Calculated properties

[HSE06] LiAuGeO4 (Imma): calculated minimum vertical gap between the valence and conduction bands = 3.11 eV
[HSE06] TlAl3Te5 (P2_1/m): calculated minimum vertical gap between the valence and conduction bands = 0.96 eV